Computed values

- Hf1 S1 Se1 (space group P21/m): r2SCAN+rVV10 √⟨u_a²⟩ of S at 298 K 0.087 Å, rms displacement u_rms of S along [010] at T = 298 K 0.081 Å, rms vibrational amplitude of sulfur in the c direction at 298 K 0.095 Å
- K3(CO3)F (space group R-3c): r2SCAN rms vibrational amplitude of fluorine in the c direction at 298 K 0.135 Å, 298 K rms displacement ⟨u_⊥c²⟩^(1/2) of fluorine atoms 0.118 Å
- B2 F8 V1 (space group C2/m): r2SCAN+U+rVV10 √⟨u_a²⟩ of F at 298 K 0.141 Å, rms displacement u_rms of F along [010] at T = 298 K 0.171 Å, rms vibrational amplitude of fluorine in the c direction at 298 K 0.141 Å
- Cu1 Ga1 I4 (space group I-4): r2SCAN+rVV10 rms vibrational amplitude of copper in the c direction at 298 K 0.165 Å, 298 K rms displacement ⟨u_⊥c²⟩^(1/2) of copper atoms 0.172 Å, rms vibrational amplitude of gallium in the c direction at 298 K 0.131 Å, 298 K rms displacement ⟨u_⊥c²⟩^(1/2) of gallium atoms 0.143 Å, rms vibrational amplitude of iodine in the c direction at 298 K 0.156 Å, 298 K rms displacement ⟨u_⊥c²⟩^(1/2) of iodine atoms 0.153 Å
- petedunnite (CaZnSi2O6) (space group C2/c): r2SCAN √⟨u_a²⟩ of Si at 298 K 0.062 Å, rms displacement u_rms of Si along [010] at T = 298 K 0.067 Å, rms vibrational amplitude of silicon in the c direction at 298 K 0.061 Å, √⟨u_a²⟩ of O at 298 K 0.081 Å, rms displacement u_rms of O along [010] at T = 298 K 0.085 Å, rms vibrational amplitude of oxygen in the c direction at 298 K 0.079 Å
- Ba2 Mg3 Si4 (space group C2/m): r2SCAN √⟨u_a²⟩ of Ba at 298 K 0.094 Å, rms displacement u_rms of Ba along [010] at T = 298 K 0.089 Å, rms vibrational amplitude of barium in the c direction at 298 K 0.088 Å, √⟨u_a²⟩ of Mg at 298 K 0.096 Å, rms displacement u_rms of Mg along [010] at T = 298 K 0.097 Å, rms vibrational amplitude of magnesium in the c direction at 298 K 0.100 Å
- In2 O9 Sc4 (space group P-3c1): r2SCAN rms vibrational amplitude of scandium in the c direction at 298 K 0.065 Å, 298 K rms displacement ⟨u_⊥c²⟩^(1/2) of scandium atoms 0.064 Å, rms vibrational amplitude of indium in the c direction at 298 K 0.066 Å, 298 K rms displacement ⟨u_⊥c²⟩^(1/2) of indium atoms 0.062 Å, rms vibrational amplitude of oxygen in the c direction at 298 K 0.077 Å, 298 K rms displacement ⟨u_⊥c²⟩^(1/2) of oxygen atoms 0.072 Å
- ordered Sr0.5Ca0.5O (space group I41/amd): r2SCAN rms vibrational amplitude of strontium in the c direction at 298 K 0.076 Å, 298 K rms displacement ⟨u_⊥c²⟩^(1/2) of strontium atoms 0.070 Å, rms vibrational amplitude of calcium in the c direction at 298 K 0.071 Å, 298 K rms displacement ⟨u_⊥c²⟩^(1/2) of calcium atoms 0.082 Å, rms vibrational amplitude of oxygen in the c direction at 298 K 0.081 Å, 298 K rms displacement ⟨u_⊥c²⟩^(1/2) of oxygen atoms 0.088 Å
- Ba4 Bi3 K1 O1 (space group I4/mcm): r2SCAN+rVV10 rms vibrational amplitude of potassium in the c direction at 298 K 0.242 Å, 298 K rms displacement ⟨u_⊥c²⟩^(1/2) of potassium atoms 0.129 Å, rms vibrational amplitude of barium in the c direction at 298 K 0.113 Å, 298 K rms displacement ⟨u_⊥c²⟩^(1/2) of barium atoms 0.120 Å, rms vibrational amplitude of bismuth in the c direction at 298 K 0.124 Å, 298 K rms displacement ⟨u_⊥c²⟩^(1/2) of bismuth atoms 0.114 Å
- Co3 O14 P4 Sr1 (space group P21/c): r2SCAN+U √⟨u_a²⟩ of Sr at 298 K 0.081 Å, rms displacement u_rms of Sr along [010] at T = 298 K 0.104 Å, rms vibrational amplitude of strontium in the c direction at 298 K 0.084 Å, √⟨u_a²⟩ of Co at 298 K 0.078 Å, rms displacement u_rms of Co along [010] at T = 298 K 0.078 Å, rms vibrational amplitude of cobalt in the c direction at 298 K 0.073 Å
- Ca1 Co1 O12 P4 (space group C2/c): r2SCAN+U √⟨u_a²⟩ of Ca at 298 K 0.089 Å, rms displacement u_rms of Ca along [010] at T = 298 K 0.083 Å, rms vibrational amplitude of calcium in the c direction at 298 K 0.118 Å, √⟨u_a²⟩ of Co at 298 K 0.086 Å, rms displacement u_rms of Co along [010] at T = 298 K 0.086 Å, rms vibrational amplitude of cobalt in the c direction at 298 K 0.096 Å
- LaO (lanthanum monoxide) (space group Fddd): r2SCAN+rVV10 √⟨u_a²⟩ of La at 298 K 0.091 Å, rms displacement u_rms of La along [010] at T = 298 K 0.088 Å, rms vibrational amplitude of lanthanum in the c direction at 298 K 0.088 Å, √⟨u_a²⟩ of O at 298 K 0.097 Å, rms displacement u_rms of O along [010] at T = 298 K 0.105 Å, rms vibrational amplitude of oxygen in the c direction at 298 K 0.097 Å
- Cu1 Nd2 O14 S2 Te2 (space group P-1): r2SCAN √⟨u_a²⟩ of O at 298 K 0.112 Å, rms displacement u_rms of O along [010] at T = 298 K 0.111 Å, rms vibrational amplitude of oxygen in the c direction at 298 K 0.110 Å
- Mo2 O9 Zn3 (space group P21/m): r2SCAN √⟨u_a²⟩ of O at 298 K 0.132 Å, rms displacement u_rms of O along [010] at T = 298 K 0.128 Å, rms vibrational amplitude of oxygen in the c direction at 298 K 0.130 Å
- Np(P2S6)2 (space group I41/a): r2SCAN rms vibrational amplitude of neptunium in the c direction at 298 K 0.092 Å, 298 K rms displacement ⟨u_⊥c²⟩^(1/2) of neptunium atoms 0.134 Å, rms vibrational amplitude of phosphorus in the c direction at 298 K 0.105 Å, 298 K rms displacement ⟨u_⊥c²⟩^(1/2) of phosphorus atoms 0.146 Å, rms vibrational amplitude of sulfur in the c direction at 298 K 0.134 Å, 298 K rms displacement ⟨u_⊥c²⟩^(1/2) of sulfur atoms 0.171 Å
- stillwellite-type barium borophosphate: r2SCAN rms vibrational amplitude of oxygen in the c direction at 298 K 0.091 Å, 298 K rms displacement ⟨u_⊥c²⟩^(1/2) of oxygen atoms 0.103 Å